compound, space group, method, optical absorption per unit volume of a small spherical particle in water between 400 and 700 nm [μm²/μm³], optical absorption per unit volume of a small spherical particle in water between 700 and 1350 nm [μm²/μm³]
SrAu3Sc4O12 (strontium gold scandium oxide), No. 204, r2SCAN, 2.4, 2.3
La2Ru2Zn2C (lanthanum ruthenium zinc carbide), No. 12, r2SCAN, 15, 5.4
ordered Sr0.5Ca0.5GaSn, No. 194, r2SCAN, 14, 3.4
CaLaAu2 intermetallic, No. 225, r2SCAN, 35, 7.6
Sc2ZrNi3, Cmmm, r2SCAN, 17, 9.3
LaY2Pd9 intermetallic, No. 123, r2SCAN, 8.4, 6.2
Ca2MgIr3Si4, P-4m2, r2SCAN, 27, 4.4
Ti3Rh2 intermetallic, No. 123, r2SCAN, 12, 5.7
Pt6CuSb (platinum copper antimonide), No. 123, r2SCAN, 10, 2.7
BaAg intermetallic, No. 63, r2SCAN, 39, 8.2
CaYPdAu intermetallic, No. 216, r2SCAN, 34, 8.9
Ti6AlSb2, P-62m, r2SCAN, 15, 4.5